Calculated properties

GGA-PBEsol predicts that TiMn2 (Fd-3m) (spins parallel) has a density of states within about 0.2 eV of the Fermi energy of 1.275 states/eV per atom, a degree of spin polarisation around EF of 13.34 % and a maximum local spin moment of 0.516 μB. LDA predicts that Mg8Al (I4/mmm) has a density of states within about 0.2 eV of the Fermi energy of 0.380 states/eV per atom. r²SCAN predicts that Mo2Co (I4/mcm) (-2.25% uniaxial strain along [110], other dimensions held) has a density of states within about 0.2 eV of the Fermi energy of 1.000 states/eV per atom, a strain energy of 9.535 meV/atom and a uniaxial stress σ (positive in tension) of -10.18 GPa. GGA-PBEsol gives HfTaWN3 (P3m1) a density of states within about 0.2 eV of the Fermi energy of 0.388 states/eV per atom. GGA-PBEsol gives Bi4P3Se (Pm) a density of states within about 0.2 eV of the Fermi energy of 0.360 states/eV per atom. r²SCAN predicts that PdNiAu6 (I4/mmm) has a density of states within about 0.2 eV of the Fermi energy of 0.447 states/eV per atom. GGA-PBEsol gives MgAlB4 (P6/mmm) a density of states within about 0.2 eV of the Fermi energy of 0.116 states/eV per atom. rev-vdW-DF2 predicts that ScAsSeTe2 (R-3m) has a density of states within about 0.2 eV of the Fermi energy of 0.180 states/eV per atom. r²SCAN predicts that IrPd2 (I4/mmm) (at 4 GPa) has a density of states within about 0.2 eV of the Fermi energy of 1.682 states/eV per atom and an average band velocity magnitude at EF of 3.356 10⁵ m/s. optPBE-vdW gives MnFe3PdNi3 (Imm2) a density of states within about 0.2 eV of the Fermi energy of 0.933 states/eV per atom, a degree of spin polarisation around EF of -14.17 % and a maximum local spin moment of 2.914 μB. HSE06 predicts that Fe3Co3Ni (I4mm) has a density of states within about 0.2 eV of the Fermi energy of 0.465 states/eV per atom, a degree of spin polarisation around EF of -60.24 % and a maximum local spin moment of 3.139 μB. WC predicts that Ti2BiAs (R-3m) (on the lattice of Zr2BiAs) has a density of states within about 0.2 eV of the Fermi energy of 0.839 states/eV per atom and an average band velocity magnitude at EF of 2.217 10⁵ m/s. LDA predicts that Ni3AgSb2Bi (Cm) (+1.5% uniaxial strain along [001]) has a density of states within about 0.2 eV of the Fermi energy of 0.457 states/eV per atom. LDA gives cubic SrVO3 (Pm-3m) a density of states within about 0.2 eV of the Fermi energy of 0.304 states/eV per atom. r2SCAN+SOC gives YIrGe2 (Cmcm) (at 9 GPa) a density of states within about 0.2 eV of the Fermi energy of 0.374 states/eV per atom. r²SCAN predicts that a 2D sheet of chromium disulfide (remark: not the ground state) has a density of states within about 0.2 eV of the Fermi energy of 0.656 states/eV per atom, a degree of spin polarisation around EF of 84.86 % and a maximum local spin moment of 2.635 μB. HSE06 gives AgSnSb (P3m1) (+0.5% biaxial strain in the (0001) plane) a density of states within about 0.2 eV of the Fermi energy of 0.369 states/eV per atom and an average band velocity magnitude at EF of 9.114 10⁵ m/s. MS0 predicts that Au2AgSb (P4/mmm) has a density of states within about 0.2 eV of the Fermi energy of 0.305 states/eV per atom and an average band velocity magnitude at EF of 10.48 10⁵ m/s. r2SCAN+SOC gives LaZr2Si (Cmcm) a density of states within about 0.2 eV of the Fermi energy of 1.176 states/eV per atom. WC predicts that Y4PSe2S (P2/m) has a density of states within about 0.2 eV of the Fermi energy of 0.366 states/eV per atom. revTPSS predicts that Hf3Te4 (C2/m) (at 4.5 GPa) has a density of states within about 0.2 eV of the Fermi energy of 0.461 states/eV per atom. SCAN gives Cs3RhO4 (I4/mmm) (remark: doubtful: the run may have ended in a false, metastable or unconverged electronic or spin state) a density of states within about 0.2 eV of the Fermi energy of 1.451 states/eV per atom and a maximum local spin moment of 0.000 μB. optB88-vdW predicts that LaPtAlO6 (P312) has a density of states within about 0.2 eV of the Fermi energy of 0.892 states/eV per atom. HSE06 predicts that NiCo3Ge3Si (R3) has a density of states within about 0.2 eV of the Fermi energy of 0.289 states/eV per atom. GGA-PBEsol predicts that PdTlSe (C2/m) (remark: doubtful: it relaxed to a cell whose proportions differ from the given one's by over 8%) has a density of states within about 0.2 eV of the Fermi energy of 0.267 states/eV per atom. GGA-PBEsol predicts that V3Cu (Pm-3m) has a density of states within about 0.2 eV of the Fermi energy of 1.594 states/eV per atom and an average band velocity magnitude at EF of 2.394 10⁵ m/s. HSE06 predicts that Nb3Ir (Pm-3n) (+1% uniaxial strain along [111]) has a density of states within about 0.2 eV of the Fermi energy of 0.272 states/eV per atom. GGA-PBEsol predicts that Ba2In7Sn (P-4m2) (at 0.5 GPa) (remark: doubtful) has a density of states within about 0.2 eV of the Fermi energy of 0.282 states/eV per atom. TM gives PtPd5As (P4/mmm) (+1.5% biaxial strain in the (001) plane, other dimensions held) a density of states within about 0.2 eV of the Fermi energy of 0.682 states/eV per atom, a strain energy of 8.536 meV/atom and an avg. in-plane stress (+ = tension) of 5.827 GPa. r²SCAN predicts that Sc4GeTe3 (Pm-3m) (remark: doubtful) has a density of states within about 0.2 eV of the Fermi energy of 0.466 states/eV per atom. GGA-PBEsol predicts that BaAg2GeSe2Te2 (Fmm2) has a density of states within about 0.2 eV of the Fermi energy of 0.030 states/eV per atom. GGA-PBEsol predicts that AgCuBi (I4/mmm) (on the lattice of AgCuSn) has a density of states within about 0.2 eV of the Fermi energy of 0.387 states/eV per atom.